| crystal | symmetry | case | functional | result |
|---|---|---|---|---|
| Th3GeO8 | P4/nbm | - | HSE06 hybrid DFT | computed band gap 6.07 eV |
| NaSbTe₂ | #166 | (101̄1) face | r2SCAN+rVV10 | surface energy 0.37 J/m2 |
| TiNBr (titanium nitride bromide) | #129 | - | DD-RSH-CAM with spin-orbit coupling | computed excess of the least direct gap over the band gap by DD-RSH-CAM 0.00 eV |
| SbO₂ (diantimony tetroxide) | #60 | - | r2SCAN+rVV10 | spin polarisation of the current, negative for the minority spin 0.00 %; root-mean-square Fermi velocity 4.69 10⁵ m/s; lowest plasma frequency of any direction 2.03 eV; resistivity times mean free path 31.2 10⁻¹⁶ Ω m²; resistivity times mean free path, along the best axis 17.9 10⁻¹⁶ Ω m²; resistivity times mean free path, along the worst axis 50.3 10⁻¹⁶ Ω m² |
| lacunar spinel GaV₄S₈ | #216 | - | r2SCAN meta-GGA | size of the spin polarisation at Fermi level 100 %; lead of parallel spins over the best other order 13 meV per magnetic atom |
| ScTaO₄ (scandium tantalate) | #119 | - | HSE06 hybrid DFT | computed least direct gap 4.56 eV |
| Hf₄Sb₅Te₃ | #25 | - | r2SCAN meta-GGA | bulk modulus 81 GPa |
| low-temperature phase manganese bismuth | - | (112̄2) face | r2SCAN meta-GGA | surface energy 0.60 J/m2 |
| MnSnO₃ (manganese metastannate) | #62 | - | r2SCAN+U | magnetic moment 0.00 μB/atom |
| TcGa2Sn | P21/c | - | r2SCAN+rVV10 | density 7.58 g/cm³; cohesive energy 4.26 eV/atom |
| GeW₂O₆ | #136 | - | r2SCAN+U | shear modulus 86 GPa; Young's modulus 231 GPa |
| L12 titanium trialuminide | - | spin-orbit: if heavy | linear response in r2SCAN | electron-phonon coupling λ 0.33 |
| Zr₅N₄ | #87 | - | r2SCAN meta-GGA | shear modulus 113 GPa; Young's modulus 290 GPa |
| Sn(C₂H₆)(HF)₂F₂·2H₂O | #1 | - | r2SCAN+rVV10 | volume 9.5 Å³/atom |
| FeNi₂Pt | #63 | - | r2SCAN meta-GGA | formation energy -0.22 eV/atom |
| ScAlBr₄Cl₂ | #5 | temperature: 300 | r2SCAN+rVV10 | lattice thermal conductivity in its best direction at 300 K by the Boltzmann equation in r2SCAN 3.08 W/(m K); mean lattice thermal conductivity with one isotope of each element at 300 K by the Boltzmann equation in r2SCAN 2.08 W/(m K); share of the heat-carrying phonons' scattering that is by four-phonon collisions at 300 K by the Boltzmann equation in r2SCAN 10.8 %; free path beyond which half of the heat is carried at 300 K by the Boltzmann equation in r2SCAN 25.0 nm; lattice thermal conductivity along a at 300 K by the Boltzmann equation in r2SCAN 3.08 W/(m K); lattice thermal conductivity along b at 300 K by the Boltzmann equation in r2SCAN 2.51 W/(m K) |